[PBEsol on r2SCAN+rVV10 geometries] unsupported 8-cation-layer (011) slab cleaved from ferroelectric o-Hf0.5Zr0.5O2 (Pca21), spontaneous polarization along c, Hf/Zr/Hf/Zr plane sequence, 4 H2O/37 Å² adsorbed on each face, 1 H⁺/37 Å² shifted from the + face to the − face (remark: not checked against measurements; some molecules are loosely bound and turn easily; sensitive to the arrangement of H): ΔE_vac (P+ surface minus P− surface) = 1.19 eV
[PBEsol on r2SCAN+rVV10 geometries] a free-standing (001) film of 2 cation layers cut from polar orthorhombic (Pca21) ZrO2, polar axis c, with 2 H2O taken up on each face and 1 × (H⁺ taken off on the positive face and H⁺ added on the negative face) per 27 Å² cell (remark: not checked against measurements; sensitive to the arrangement of H): ΔE_vac (P+ surface minus P− surface) = 0.33 eV
[r2SCAN on r2SCAN+rVV10 geometries] a free-standing (111) film of 5 cation layers cut from polar orthorhombic (Pca21) HfO2, polar axis c, with 4 × (O replaced by NH) on each face per 45 Å² cell (remark: not checked against measurements; sensitive to the arrangement of H): ΔE_vac (P+ surface minus P− surface) = -1.62 eV
[r2SCAN on r2SCAN+rVV10 geometries] a free-standing (0001) film of 2 cation layers cut from wurtzite (P63mc) GaN, 2×2 cell, with 3 × (F⁻ added on the positive face and H⁺ added on the negative face) per 35 Å² cell (remark: not checked against measurements; sensitive to the arrangement of H): ΔE_vac (P+ surface minus P− surface) = 2.94 eV
[r2SCAN+rVV10] 3-cation-layer free-standing (0001) slab of hexagonal wurtzite AlN (P63mc), 2×2 supercell, 3 F⁻ adsorbed on the positive surface and as many H⁺ on the negative surface per 33 Å² cell (remark: not checked against measurements; sensitive to the arrangement of H): ΔE_vac (P+ surface minus P− surface) = 4.65 eV